First-principles data

[DD-PBE0 on HSE06 geometries] wurtzite AlN (space group P63mc), Si on Al's site, charge 0, spin 1/2, about Cs symmetry, nucleus: N with 1 Si at 1.80 Å and 3 Al at 1.90 to 1.94 Å, 1.8 Å from the atom with the most spin, mean of 2 alike (remark: this charge is never the stable one): ¹⁴N isotropic hyperfine coupling constant = 47.8 MHz, ¹⁴N dipolar HFCC A_dip (A∥ = A_iso + 2A_dip) = 2.31 MHz, quadrupolar coupling constant CQ for nitrogen-14 = 0.92 MHz, N↑ − N↓ in the atom's Voronoi cell = 0.073 electrons
[HSE06] beta-Si3N4 (space group P63/m), Si on N's site, charge 0, spin 1/2, on the N site with 3 Si at a mean 1.73 Å, about C3h symmetry, nucleus: N with 3 Si at 1.73 Å, 5.78 Å from the atom with the most spin, mean of 2 alike (remark: this charge is never the stable one): ¹⁴N isotropic hyperfine coupling constant = 0.55 MHz, ¹⁴N dipolar HFCC A_dip (A∥ = A_iso + 2A_dip) = 0.23 MHz, quadrupolar coupling constant CQ for nitrogen-14 = -2.31 MHz, asymmetry of the EFG tensor = 0.00, N↑ − N↓ in the atom's Voronoi cell = 0.004 electrons, p-projected spin magnetization within the atom's PAW sphere = 0.002 electrons
[DD-PBE0 on HSE06 geometries] sinoite (disilicon dinitride oxide), (O_{N}–Va_{Si}) defect complex, charge 0, spin 1/2, about C1 symmetry, nucleus: N with 1 N at 1.39 Å and 2 Si at 1.85 to 1.93 Å, with the most spin: ¹⁴N isotropic hyperfine coupling constant = 29.8 MHz, ¹⁴N dipolar HFCC A_dip (A∥ = A_iso + 2A_dip) = 29.9 MHz, quadrupolar coupling constant CQ for nitrogen-14 = 3.75 MHz, N↑ − N↓ in the atom's Voronoi cell = 0.559 electrons
[DD-PBE0 on HSE06 geometries] GaN (gallium nitride), point defect Ti_{Ga}, charge 0, spin 1/2, about Cs symmetry, nucleus: N with 3 Ga at 1.94 Å and 1 Ti at 2.04 Å, 2.04 Å from the atom with the most spin: ¹⁴N isotropic hyperfine coupling constant = -3.63 MHz, ¹⁴N dipolar HFCC A_dip (A∥ = A_iso + 2A_dip) = 0.80 MHz, quadrupolar coupling constant CQ for nitrogen-14 = -1.47 MHz, N↑ − N↓ in the atom's Voronoi cell = 0.019 electrons
[r²SCAN on HSE06 geometries] h-boron nitride (space group P6₃/mmc), point defect Va_{B}, at the measured lattice, charge -1, spin 1, about D3h symmetry, nucleus: N with 3 B at 1.44 to 1.47 Å, 2.45 Å from the atom with the most spin, mean of 6 alike (remark: in a test radical the isotropic part was over 25% off the all-electron value): ¹⁴N isotropic hyperfine coupling constant = 5.63 MHz, ¹⁴N dipolar HFCC A_dip (A∥ = A_iso + 2A_dip) = 0.96 MHz